Ni3PtPd2Au2 (Fmm2) was studied in DFT (PBE) (remark: doubtful), where its energy of mixing from Pt2PdAu and Ni2PdAu in the Pmm2 structure equals -21.54 meV/atom.